Calculated properties

ScCoC2 (P4/nmm), (100) surface, 15.0 Å film by HISS (remark: doubtful: it includes the strain energy of another functional's geometry) -> surface energy σ 2.37 J/m2
MgSc₄ZnO₈ (R3m, #160), substitutional Li impurity at the Zn site, substitution level 1/4 by r2SCAN+rVV10 -> substitutional energy 1.61 eV
TiNbSe (P4/nmm, #129) by r2SCAN+rVV10 -> enthalpy of formation -0.88 eV per atom
MgLa2NbO6 (R-3), (11-20) surface, 5.7 Å film by DFT (r2SCAN) -> surface energy σ 1.08 J/m2
PbGeO₄ (Pnc2, #30) by PBEsol0 -> theoretical E_gap 2.06 eV
MgCd₃SeTe₃ (Amm2, #38), neutral vacancy on the Se sublattice, calculated in a cell of 32 atoms by r2SCAN+D3(BJ) -> theoretical largest eigenvalue gap in the neighborhood of the Fermi level 1.468 eV, theoretical ε(lowest unoccupied) − ε(highest occupied) 1.468 eV
ScZn₂Ga₂ (I4/mmm, #139) by r2SCAN+SOC -> average DOS within approximately ±0.4 eV of the Fermi level 0.237 states/eV per atom
B₂CV₆ (R3̄, #148) by SCAN (remark: doubtful: it includes the strain energy of another functional's geometry) -> enthalpy of formation -0.34 eV per atom
Nb₃WMo₂ (Cm, #8) by optB88-vdW (remark: doubtful: it includes the strain energy of another functional's geometry) -> enthalpy of formation -0.09 eV per atom
Cu₂HgSnSe₂Te₂ (C2, #5) by DFT-PBEsol -> incompressibility 56 GPa
HfV₂SnS₈ (Pm, #6), two-dimensional crystal, 1 monolayer by DFT (r2SCAN) (remark: doubtful: it includes the strain energy of another functional's geometry) -> enthalpy of formation -1.03 eV per atom
Cs₂Li₂TiO₄ (P1̄, #2), neutral vacancy on the Li sublattice (4-fold site), calculated in a cell of 36 atoms by PBEsol+U -> theoretical largest eigenvalue gap in the neighborhood of the Fermi level 4.048 eV, theoretical ε(lowest unoccupied) − ε(highest occupied) 0.000 eV
AgIBr₂ (C2/m, #12), (100)-oriented surface, 3.7 Å thick film by r2SCAN+D4 -> electron affinity (EA) 4.51 eV
PdNiCu₂ (R3̄m, #166), (112̄0)-oriented surface, 7.8 Å thick film by hybrid DFT (HSE06) -> magnetic moment per atom 0.20 μB per atom
Hf₄NbC₄ (I4/m, #87), substitutional vanadium impurity at the Nb site, substitution level 1/4 by DFT-PBEsol -> average DOS within approximately ±0.4 eV of the Fermi level 0.400 states/eV per atom, spin polarization near E_F 5.34 %, net magnetic moment of the simulation cell (spin only) 1.174 Bohr magnetons, maximum site-projected spin moment 0.733 Bohr magnetons
Ba3Hf2BiO9 (P-3), Eu substituting for Ba (site 2 of 2), 1 in 9 by DFT-PBEsol -> lattice parameter a 5.961 Å, c 7.338 Å, ΔV_atom/V_atom -0.418 %